First-principles data

According to optB88-vdW//rev-vdW-DF2, CH$_3$C(CH$_2$)NH$_2$ on Al/Cu-terminated θ-CuAl$_2$(101) (remark: the same calculation in rev-vdW-DF2 missed its lab check on binding energies) has a free energy of adsorption with harmonic vibrational contributions at 200 °C and 10 Pa of 0.28 eV, a free energy of adsorption with harmonic vibrational contributions at 300 °C and 10 Pa of 0.53 eV and a free energy of adsorption with harmonic vibrational contributions at 400 °C and 10 Pa of 0.78 eV.

At the r²SCAN with HSE06 band edges level, the point defect Sr$_{\mathrm{Ga}}$ in ordered Ga$_{0.875}$Al$_{0.125}$As in F$\bar{4}$3m (an ordered alloy, on the 24g site with 4 As neighbours at a mean 2.46 Å) (remark: this method missed its lab check on levels) shows a ZPL of the conduction-band-to-defect transition (initial charge state 0) of 1.01 eV.

According to r²SCAN on HSE06 geometries, the N$_{\mathrm{O}}$–Y$_{\mathrm{Ge}}$ center in hexagonal germanium oxide (charge 0, spin 1, about C1 symmetry, nucleus: Ge with 3 O at 1.74 Å and 1 N at 1.87 Å, 1.87 Å from the atom with the most spin) (remark: the isotropic part lacks core polarization) has a ⁷³Ge isotropic HF parameter a of 23.1 MHz and an anisotropic ⁷³Ge hyperfine coupling constant b (A∥ = a + 2b) of 0.71 MHz.

At the DFT-r2SCAN level, t-phase HfO$_2$ (space group P42/nmc) with 3.12 cation% La and 3.12 cation% P (stress-free, one quasi-random Hf30LaPO64 cell) (remark: not checked against measurements; the tetragonal cell is distorted, and is tetragonal only on average) shows a shortest axis of the pseudocubic unit cell of 5.083 Å, a second-longest pseudocubic lattice parameter of 5.088 Å and a longest edge of the pseudocubic cell of 5.221 Å.

According to DFT-r2SCAN, oxygen vacancy with incorporated fluorine near the interface between amorphous ZrO$_2$ and the amorphous SiO$_2$ beneath it (0.3 Å into the amorphous ZrO2 from interface 1) (remark: one site in one model; a lower structure may be missing; not checked against measurements) has an E$_{reaction}$ (passivation, F$_2$ reservoir) at E$_F$ = E$_{midgap}$ of amorphous ZrO$_2$, negative for exothermic of -4.96 eV and a defect passivation energy using HF precursor, 1/2 H$_2$ released, mid-gap Fermi level of amorphous ZrO$_2$ (negative = energy released) of -2.14 eV.

According to DFT-HSE06, interstitial Ni in tetragonal BaTiO3 in P4mm (remark: the perfect host is probably unstable at 0 K; a lower state may be missing; this method missed its lab check on levels) has a PL band width W(300 K) for electron capture by the +3 state of 0.65 eV.

According to DFT-HSE06, the F$_{\mathrm{C}}$–Ti$_{\mathrm{Si}}$ center in 4H-carborundum (in its lowest form at each charge) (remark: not checked against measurements) has a variation in defect formation energy with Fermi level at the top of the valence band, charge state +1, isotropic volume change of -1.5% of 158 meV, a variation in defect formation energy with Fermi level at the top of the valence band, charge state +1, isotropic volume change of +1.5% of -157 meV, a ΔE$_{form}$ (-2% biaxial strain, (001) plane, q = +1, E$_F$ at VBM) of 389 meV, a ΔE$_{form}$ (+2% biaxial strain, (001) plane, q = +1, E$_F$ at VBM) of -271 meV, a strain-induced shift in formation energy for the lowest-energy defect orientation, uniaxial stress along [100], -1% strain, q = +1, E$_F$ = E$_{VBM}$ of 96 meV and a strain-induced shift in formation energy for the lowest-energy defect orientation, uniaxial stress along [100], +1% strain, q = +1, E$_F$ = E$_{VBM}$ of -50 meV.

At the DFT-r2SCAN level, Be on Al's site at the As core of the 90° Shockley partial in AlAs in F-43m (Burgers vector 1/6⟨112⟩, line along ⟨110⟩, glide plane (111), core structure: glide set, with the double-period reconstruction, one defect per 16.1 Å of line) (remark: this method missed its lab check in Si; includes the potential of a charged line, which depends on the cell) shows a binding energy to the dislocation (positive = attractive) at a Fermi level 0.78 eV above the VBM of 0.55 eV and a binding energy to the dislocation (positive = attractive) at a Fermi level 1.18 eV above the VBM of 0.55 eV.